Simulation summary

transition-state theory on ωB97M-V//r²SCAN+rVV10 gives the reaction [C5H7O2]* + Mo(cht)(CO)3 → [C5H7O2]Mo(cht)(CO)2* + CO (Mo(cht)(CO)3 = tricarbonyl(cycloheptatriene)molybdenum) at a full inhibitor layer of acetylacetone (enol) (bound by Hacac + OH* → C5H7O2* + H2O; 3.6 per nm²) on amorphous Al2O3 with 7.2 OH per nm² (1.11 nm² cell, gas at 10 Pa) (remark: not checked against measurements; an unconfirmed saddle; one patch of a glass that a learned potential made; the slab has a lower form; with estimated vibrations) a Arrhenius activation energy of the reaction from the adsorbed state (250 °C) of 1.61 eV, a log10 of the rate constant of the reaction from the adsorbed state in s⁻¹ (250 °C) of -3.7, a log10 of the reverse rate constant in s⁻¹ (250 °C) of 8.8 and a log10 of the reaction probability per collision (250 °C) of -15.3.
PBEsol on r²SCAN geometries gives Ru interstitial migration in hafnium metal (Hf) (P6_3/mmc) (remark: not checked against measurements; a lower path may be missing) a solution energy at the highest saddle (against bulk Ru) of 1.91 eV.